Calculated properties

When beryllium diffusion via vacancies in dinickel silicide (space group Pnma, #62) (substitutional on the Ni site, paired with a Ni vacancy, b < a < c setting) is calculated with r2SCAN, the QTAIM charge of Be in the ground-state configuration is 1.57 e, the m_Be, lowest-energy state is 0 μB, the relaxation volume in the lowest-energy state is -5.7 Å^3, the nearest beryllium-nickel separation in the lowest-energy state is 2.28 Å and the nearest beryllium-silicon separation in the lowest-energy state is 2.42 Å.
When substitutional beryllium on the carbon site (Be_C) in 4H-silicon carbide (space group P63mc, #186) (4H polytype, charge +4, on the C site with 4 Si at 1.89 Å, atom: Be with 3 C at 1.83 Å and 6 Si at 2.31 to 2.39 Å, part of the defect) is calculated with r2SCAN, the QTAIM atomic charge of Be in the ground state is 1.49 e.
When beryllium hopping between interstitial positions in tantalum (space group Im-3m, #229) is calculated with r2SCAN, the QTAIM charge of Be in the ground-state configuration is 0.15 e, the m_Be, lowest-energy state is 0 μB, the relaxation volume in the lowest-energy state is 12.3 Å^3 and the nearest beryllium-tantalum separation in the lowest-energy state is 2.16 Å.
When beryllium diffusion via vacancies in molybdenum monocarbide (space group P-6m2, #187) (substituting for C, as a complex with a vacant C site) is calculated with r2SCAN, the q_Bader(Be) at the transition state is 1.24 e, the magnetic moment of Be at the transition state is 0 μB, the relaxation volume ΔV_rel at the transition state is 5.5 Å^3, the d_min(Be-Mo) at the TS is 2.21 Å and the d_min(Be-C) at the TS is 2.83 Å.
When interstitial beryllium (Be_i) in zirconium disilicide (space group Cmcm, #63) is calculated with r2SCAN, the Bader charge on Be is 1.47 e, the local magnetic moment on Be is 0 μB, the Ω_rel is 6.7 Å^3, the shortest Be-Si interatomic distance is 2.20 Å and the shortest Be-Zr interatomic distance is 2.83 Å.